1. SiSe2 (C2/c), Br substituting for Se, 1 in 24: DFT-LDA (remark: doubtful: it includes the strain energy of another functional's geometry) energy of substitution 0.7 eV
2. 6H-SiC (P63mc), In substituting for Si (site 3 of 3), 1 in 24: RPBE (remark: doubtful: it includes the strain energy of another functional's geometry) energy of substitution 4.2 eV
3. Hf3ZrTi2N6 (P-1), V substituting for Ti, 1 in 4: PET-OMat-S (machine-learned potential) energy of substitution 1.6 eV
4. α-Si3N4 (P31c), Ga substituting for Si (site 1 of 2), 1 in 12: MACE-MPA-0+D3(BJ) (machine-learned potential) energy of substitution 3.0 eV
5. WMoN$_2$ (#156), S at the N position (S$_{N}$) (site 3 of 4), 1/16 substitution: DFT (PBE) (remark: doubtful: it includes the strain energy of another functional's geometry) energy of substitution 1.9 eV
6. BaGa4Se7 (Pc), Sb substituting for Se (site 7 of 7), 1 in 14: PBE+D4 (remark: doubtful: it includes the strain energy of another functional's geometry) energy of substitution 2.0 eV
7. Hf$_3$TiS$_5$Se$_3$ (#156), Bi at the Ti position (Bi$_{Ti}$), 1/4 substitution: PBE+D3(BJ) energy of substitution 3.4 eV
8. GaBP$_2$ (#160), Zn at the Ga position (Zn$_{Ga}$), biaxially strained by +1% in the (0001) plane ({111} in cubic notation), substituted fraction 1/7: SCAN (remark: doubtful: it includes the strain energy of another functional's geometry) energy of substitution 0.6 eV
9. SnZrGe$_2$Si$_2$N$_8$ (#6), Al at the Ge position (Al$_{Ge}$) (site 1 of 2), 1/6 substitution: SevenNet-l3i5 (machine-learned potential) energy of substitution -1.7 eV
10. tantalum disulfide (TaS$_2$) (#166), I at the S position (I$_{S}$) (site 2 of 2), 1/16 substitution: PBE+D3(BJ) energy of substitution 1.1 eV
11. Cs$_6$OCl$_4$ (#167), Te at the Cl position (Te$_{Cl}$) (8-fold site), 1/16 substitution: r2SCAN meta-GGA (remark: doubtful: it includes the strain energy of another functional's geometry) energy of substitution 3.0 eV
12. molybdenum sulfide selenide (MoSeS) (#12), Te at the S position (Te$_{S}$) (site 2 of 2), 1/8 substitution: DFT (PBE) (remark: doubtful: it includes the strain energy of another functional's geometry) energy of substitution 1.0 eV